With r2SCAN meta-GGA, we obtain for InIr5Mg2Si2 in P4/mbm, No. 127 a n(Ir 5d) per atom summed over filled states of 8.3, a mean energy of the filled iridium 5d states measured from the Fermi level of -2.83 eV, a n(In 5s) per atom summed over filled states of 1.1, a mean energy of the filled indium 5s states measured from the Fermi level of -6.80 eV, a n(In 5p) per atom summed over filled states of 2.4 and a mean energy of the filled indium 5p states measured from the Fermi level of -3.87 eV.

With r2SCAN+rVV10, we obtain for RbFr2Br3 in P-3m1, No. 164 a n(Rb 4p) per atom summed over filled states of 6.0, a Rb 4p-band center vs. VBM (occupied states) of -8.72 eV, a n(Br 4p) per atom summed over filled states of 5.8 and a Br 4p-band center vs. VBM (occupied states) of -0.30 eV.

Calculations on V3SrTl2F12 in C2/m, No. 12 with r2SCAN+U yield a n(F 2p) per atom summed over filled states of 5.6 and a mean energy of the filled fluorine 2p states measured from the Fermi level of -6.40 eV.

With r2SCAN meta-GGA, we obtain for VNiIrGa in I-4m2 a n(Ga 4s) per atom summed over filled states of 1.2, a mean energy of the filled gallium 4s states measured from the Fermi level of -8.14 eV, a n(Ga 4p) per atom summed over filled states of 2.6 and a mean energy of the filled gallium 4p states measured from the Fermi level of -4.39 eV.

Calculations on C8H6N2O3 in P21/c, No. 14 with r2SCAN+rVV10 yield a n(C 2p) per atom summed over filled states of 2.5, a C 2p-band center vs. VBM (occupied states) of -5.43 eV, a n(H 1s) per atom summed over filled states of 0.5, a H 1s-band center vs. VBM (occupied states) of -7.01 eV, a n(O 2p) per atom summed over filled states of 4.6 and an O 2p-band center vs. VBM (occupied states) of -5.04 eV.

Calculations on AgCuAs2O6 in C2/c with r2SCAN meta-GGA yield a n(As 4p) per atom summed over filled states of 1.2, an As 4p-band center vs. VBM (occupied states) of -7.31 eV, a n(O 2p) per atom summed over filled states of 4.8 and an O 2p-band center vs. VBM (occupied states) of -5.19 eV.

Calculations on As2Se2S in R3m, No. 160 with r2SCAN+rVV10 yield a n(As 4s) per atom summed over filled states of 1.9, an As 4s-band center vs. VBM (occupied states) of -10.35 eV, a n(As 4p) per atom summed over filled states of 2.7, a n(Se 4p) per atom summed over filled states of 4.3, a Se 4p-band center vs. VBM (occupied states) of -3.01 eV and a n(S 3p) per atom summed over filled states of 4.4.

With r2SCAN meta-GGA, we obtain for ZnRuNi2C in P4/mmm, No. 123 a n(Ni 3d) per atom summed over filled states of 8.8, a mean energy of the filled nickel 3d states measured from the Fermi level of -1.99 eV, a n(Ru 4d) per atom summed over filled states of 7.3, a mean energy of the filled ruthenium 4d states measured from the Fermi level of -2.72 eV, a n(Zn 3d) per atom summed over filled states of 10 and a mean energy of the filled zinc 3d states measured from the Fermi level of -7.01 eV.

Calculations on SnCaCs2F6 in Fm-3m, No. 225 with r2SCAN meta-GGA yield a n(Cs 5p) per atom summed over filled states of 5.9, a Cs 5p-band center vs. VBM (occupied states) of -7.43 eV, a n(Sn 5s) per atom summed over filled states of 1.8, a Sn 5s-band center vs. VBM (occupied states) of -3.24 eV, a n(Sn 5p) per atom summed over filled states of 0.7 and a Sn 5p-band center vs. VBM (occupied states) of -4.66 eV.

Calculations on RbAg2VCl8 in P-1 with r2SCAN+rVV10 yield a n(Cl 3p) per atom summed over filled states of 5.4 and a Cl 3p-band center vs. VBM (occupied states) of -2.70 eV.

With r2SCAN meta-GGA, we obtain for Ga3Ir2Ni3 in Cmmm, No. 65 a n(Ga 4p) per atom summed over filled states of 2.3 and a mean energy of the filled gallium 4p states measured from the Fermi level of -4.61 eV.

With r2SCAN meta-GGA, we obtain for Sr(BF4)Br in Pmn21 a n(B 2p) per atom summed over filled states of 0.8, a B 2p-band center vs. VBM (occupied states) of -7.89 eV, a n(Br 4p) per atom summed over filled states of 5.7, a Br 4p-band center vs. VBM (occupied states) of -1.45 eV, a n(F 2p) per atom summed over filled states of 5.6 and a F 2p-band center vs. VBM (occupied states) of -5.63 eV.

Calculations on ordered Sr0.2Ca0.8Zn in P4/mmm, No. 123 with r2SCAN meta-GGA yield a n(Zn 3d) per atom summed over filled states of 10 and a mean energy of the filled zinc 3d states measured from the Fermi level of -7.17 eV.

Calculations on In5Pt2Ca in Immm, No. 71 with r2SCAN meta-GGA yield a n(Pt 5d) per atom summed over filled states of 9.1, a mean energy of the filled platinum 5d states measured from the Fermi level of -3.45 eV, a n(In 5s) per atom summed over filled states of 1.1, a mean energy of the filled indium 5s states measured from the Fermi level of -5.88 eV, a n(In 5p) per atom summed over filled states of 2.1 and a mean energy of the filled indium 5p states measured from the Fermi level of -3.56 eV.

Calculations on ordered Cs0.6Rb0.4Br in C2/m, No. 12 with r2SCAN+rVV10 yield a n(Cs 5p) per atom summed over filled states of 6.0, a Cs 5p-band center vs. VBM (occupied states) of -6.25 eV, a n(Rb 4p) per atom summed over filled states of 6.0, a Rb 4p-band center vs. VBM (occupied states) of -8.74 eV, a n(Br 4p) per atom summed over filled states of 5.8 and a Br 4p-band center vs. VBM (occupied states) of -0.31 eV.

Calculations on Pd3HfSc2 in Cmmm, No. 65 with r2SCAN meta-GGA yield a n(Sc 3d) per atom summed over filled states of 1.7, a mean energy of the filled scandium 3d states measured from the Fermi level of -2.32 eV, a n(Hf 5d) per atom summed over filled states of 2.9, a mean energy of the filled hafnium 5d states measured from the Fermi level of -2.97 eV, a n(Pd 4d) per atom summed over filled states of 9.2 and a mean energy of the filled palladium 4d states measured from the Fermi level of -3.84 eV.